Calculations on an Al vacancy neighboring a Mg atom occupying an Al lattice site (V_Al–Mg_Al) in wurtzite AlN (charge 0, spin 1, about Cs symmetry, nucleus: N with 2 Al at 1.85 Å and 1 Mg at 2.02 Å, 3.5 Å from the atom with the most spin) with PBEsol on HSE06 geometries (remark: the ground state is unsure; may be spin-contaminated) yield an isotropic ¹⁴N hyperfine coupling a of -5.77 MHz, an axial ¹⁴N hyperfine coupling b (A∥ = a + 2b) of -13.1 MHz, a quadrupole coupling eQVzz/h of ¹⁴N of 6.54 MHz and a net spin on the atom (in its Voronoi cell) of -0.574 electrons.